First-principles data

When Y₂Ru₅GeSi₂ [P4/mbm] is calculated with r2SCAN, the reflectance (450 nm) is 46 %, the reflectance (550 nm) is 44 %, the reflectance (633 nm) is 45 % and the reflectance (650 nm) is 45 %.

When SrAg₁₀Ga₂ [Fmmm] is calculated with r2SCAN, the reflectance (450 nm) is 72 %, the reflectance (550 nm) is 79 %, the reflectance (633 nm) is 81 % and the reflectance (650 nm) is 82 %.

We ran r2SCAN on Sc₃ZnC₂ [P6₃/mmc] and found that its reflectance (450 nm) is 46 %, its reflectance (550 nm) is 53 %, its reflectance (633 nm) is 53 % and its reflectance (650 nm) is 54 %.

We ran r2SCAN on UIr3B2 [P6/mmm] and found that its reflectance (450 nm) is 55 %, its reflectance (550 nm) is 57 %, its reflectance (633 nm) is 59 % and its reflectance (650 nm) is 59 %.

When MgRhIr₂ [Imm2] is calculated with r2SCAN, the reflectance (450 nm) is 66 %, the reflectance (550 nm) is 65 %, the reflectance (633 nm) is 66 % and the reflectance (650 nm) is 66 %.

We ran r2SCAN on SrMgGa2Al2 [P-3m1] and found that its reflectance (450 nm) is 64 %, its reflectance (550 nm) is 60 %, its reflectance (633 nm) is 61 % and its reflectance (650 nm) is 62 %.

We ran r2SCAN on Sr₂RuGa₆ [P-3m1] and found that its reflectance (450 nm) is 58 %, its reflectance (550 nm) is 62 %, its reflectance (633 nm) is 66 % and its reflectance (650 nm) is 66 %.

We ran r2SCAN on Y₅HfP₆ [C2/m] and found that its reflectance (450 nm) is 37 %, its reflectance (550 nm) is 37 %, its reflectance (633 nm) is 37 % and its reflectance (650 nm) is 36 %.

We ran r2SCAN on Co₂ZrGe [Fm-3m] and found that its reflectance (450 nm) is 47 %, its reflectance (550 nm) is 56 %, its reflectance (633 nm) is 49 % and its reflectance (650 nm) is 48 %.

When Ti₅Sn₂N₃ [R-3m] is calculated with r2SCAN, the reflectance (450 nm) is 49 %, the reflectance (550 nm) is 57 %, the reflectance (633 nm) is 56 % and the reflectance (650 nm) is 56 %.

We ran r2SCAN on Zr₄TaRu₅ [P4/mmm] and found that its reflectance (450 nm) is 51 %, its reflectance (550 nm) is 51 %, its reflectance (633 nm) is 51 % and its reflectance (650 nm) is 52 %.

When Ce₄AmN₅ [I4/mmm] is calculated with r2SCAN, the reflectance (450 nm) is 33 %, the reflectance (550 nm) is 30 %, the reflectance (633 nm) is 25 % and the reflectance (650 nm) is 24 %.

We ran r2SCAN on MgRuSb [P4/nmm] and found that its reflectance (450 nm) is 39 %, its reflectance (550 nm) is 37 %, its reflectance (633 nm) is 41 % and its reflectance (650 nm) is 42 %.

We ran r²SCAN+rVV10 on Mg₂ZnBi₂ [Ibam] and found that its reflectance (450 nm) is 64 %, its reflectance (550 nm) is 55 %, its reflectance (633 nm) is 52 % and its reflectance (650 nm) is 52 %.

When La₂CuAu₃ [Fmmm] is calculated with r2SCAN, the reflectance (450 nm) is 47 %, the reflectance (550 nm) is 45 %, the reflectance (633 nm) is 68 % and the reflectance (650 nm) is 71 %.

We ran r2SCAN on La₂Rh₆P [Fm-3m] and found that its reflectance (450 nm) is 43 %, its reflectance (550 nm) is 45 %, its reflectance (633 nm) is 54 % and its reflectance (650 nm) is 54 %.